According to HISS, a (010)-oriented AlPdPt2Ti3Zn2 surface (Amm2, orthorhombic) (6.4 Å thick) has a theoretical band-gap energy of 0.0 eV. At the DFT-PBEsol level, parahibbingite (ClFe2H3O3) shows a D(E) averaged from about 0.4 eV below to about 0.4 eV above E_F of 0.531 states/eV per atom, a spin polarization around the Fermi energy of -97.80 % and a max. atomic spin moment m_s of 3.604 Bohr magnetons. At the hybrid DFT (HSE06) level, barium fluorosilicate (BaSiF6) (R-3m, rhombohedral) shows a theoretical smallest valence-to-conduction band gap at the same k-point of 10.04 eV. According to DFT (r2SCAN), Ba2O15Sr3Ta4 (P3m1, trigonal) has a ΔE_f of -3.3 eV atom⁻¹. According to HSE03, a (010)-oriented ordered Mg0.5Cd0.5Te surface (Cm, monoclinic) (11.4 Å thick) has a theoretical smallest valence-to-conduction band gap at the same k-point of 2.478 eV. At the PET-OMAD-S (machine-learned potential) level, niobium incorporated on the titanium sublattice in PtTi3 (Pm-3n, cubic) (substitution level 1/24) shows an energy of substitution of 0.2 eV. At the hybrid DFT (HSE06) level, a neutral yttrium self-interstitial in AgRuScY (P4mm, tetragonal) (32-atom simulation cell, with respect to the elemental phases) (remark: doubtful: it includes the strain energy of another functional's geometry) shows a ΔE_f of 5.2 eV. According to DFT (r2SCAN), IO2PbSb (P2_1/m, monoclinic) (remark: without LO-TO splitting) has a highest Γ-point phonon frequency of 570 cm^-1. At the r²SCAN+rVV10 level, tin incorporated on the antimony sublattice in double perovskite Ba2O6SbSc (substitution level 1/4) (remark: doubtful) shows a total spin moment per cell of 0.293 Bohr magnetons and a max. atomic spin moment m_s of 0.024 Bohr magnetons. At the DFT (r2SCAN) level, Ga substituting for Hg (site 2 of 3) in CdHgSeTe (P1) (1 in 9) shows a theoretical energy gap between occupied and unoccupied states of 0.000 eV. At the PET-OMAD-S (machine-learned potential) level, In6P2As3Sb (Pmm2) shows a G_H of 24.90 GPa, a modulus of elasticity (Hill average) of 64.78 GPa, a VRH Poisson's ratio of 0.301, a Vickers hardness H_V from an empirical formula of 3.759 GPa, a speed of sound (longitudinal, polycrystalline) of 4.029 km s⁻¹ and a transverse acoustic velocity v_T in polycrystalline form of 2.150 km s⁻¹. According to DFT-PBEsol, ordered Hf0.5Zr1.5N2O (Amm2, orthorhombic) (remark: doubtful: it relaxed to a cell whose proportions differ from the given one's by over 8%) has a harmonic mean of the directional hole effective masses of 0.597 m₀ and an energy of mixing ΔE_mix (reference states: Zr2N2O and Hf2N2O, both in space group I4/mmm) of 1.002 meV atom⁻¹. According to DFT (r2SCAN), TiMnCu4In2 (P4/mmm) has a D(E) averaged from about 0.4 eV below to about 0.4 eV above E_F of 0.371 states/eV per atom, a spin polarization around the Fermi energy of 8.45 % and a max. atomic spin moment m_s of 3.956 Bohr magnetons. At the BLYP level, Sn substituting for P in InGaPSb (P3m1) (1 in 9) shows a theoretical energy gap between occupied and unoccupied states of 0.000 eV. According to HISS, the (11-20) surface of Ta4Al2CN (P-3m1) (7.5 Å film) has a D(E) averaged from about 0.2 eV below to about 0.2 eV above E_F of 0.440 states/eV per atom. According to DFT (r2SCAN), a (001)-oriented Ge6Ir4La surface (I-42m, tetragonal) (13.4 Å thick) has an avg. NN distance r_NN of 2.504 Å, a slab thickness between the outermost nuclei of 12.91 Å and a shortest interatomic contact of 2.356 Å.